Calculated properties

Formula, Case, Method, Result
the third transition state in the aqueous cleavage of the B-N bond of B(OH)2-NHBH2 (a cluster model of boron nitride) by water, "3 further explicit waters, in pure water, associative path; at this point: B-N breaks", ωB97M-V/SMD//B3LYP-D4, Wiberg index of the scissile B–N bond to the leaving group 0.36; IAO net charge q(B) of the central atom 0.91 e; IAO charge on the leaving N -0.77 e
the fifth transition state in the aqueous cleavage of the B-N bond of B(NH2)2-NHB(NH2)2 (a cluster model of boron nitride) by acid hydrolysis with H3O⁺, "3 further explicit waters, etchant at 1 mol/L, associative path; at this point: H transfer", ωB97M-V/SMD//B3LYP-D4, Wiberg index of the scissile B–N bond to the leaving group 0.68; IAO net charge q(B) of the central atom 0.82 e; IAO charge on the leaving N -0.69 e
fourth intermediate in the aqueous cleavage of the B-N bond of B(NH2)(OH)-NHB(NH2)2 (a cluster model of boron nitride) by water, "3 further explicit waters, in pure water, associative path; at this point: adduct", ωB97M-V/SMD//B3LYP-D4, Wiberg index of the scissile B–N bond to the leaving group 0.55; IAO net charge q(B) of the central atom 0.83 e; IAO charge on the leaving N -0.72 e
the second intermediate in the aqueous cleavage of the B-N bond of B(NH2)2-NHB(NH2)2 (a cluster model of boron nitride) by HF2⁻, "3 further explicit waters, etchant at 1 mol/L, associative path; at this point: adduct", ωB97M-V/SMD//B3LYP-D4, Wiberg index of the scissile B–N bond to the leaving group 0.67; IAO net charge q(B) of the central atom 0.86 e; IAO charge on the leaving N -0.72 e; bond order (Wiberg) of the new B–F linkage 0.71
the second transition state in the aqueous cleavage of the B-N bond of B(NH2)2-NHB(NH2)2 (a cluster model of boron nitride) by OH⁻, "3 further explicit waters, etchant at 1 mol/L, associative path; at this point: H transfer", ωB97M-V/SMD//B3LYP-D4, Wiberg index of the scissile B–N bond to the leaving group 0.68; IAO net charge q(B) of the central atom 0.76 e; IAO charge on the leaving N -0.80 e